Task: estimate the DFT-r2SCAN result for CoFeB2 [No. 11].
Answer: d ln μ/d ln V of the magnetic moment μ 2.42 and bulk modulus (K) 269 GPa

Task: estimate the DFT-r2SCAN result for Zn9Ni3Hf [No. 12].
Answer: n(Hf 5d) per atom summed over filled states 3.7, barycentre of the filled part of the Hf 5d band referenced to the Fermi energy -2.26 eV, n(Ni 3d) per atom summed over filled states 9.0, barycentre of the filled part of the Ni 3d band referenced to the Fermi energy -1.91 eV, n(Zn 3d) per atom summed over filled states 10 and barycentre of the filled part of the Zn 3d band referenced to the Fermi energy -7.56 eV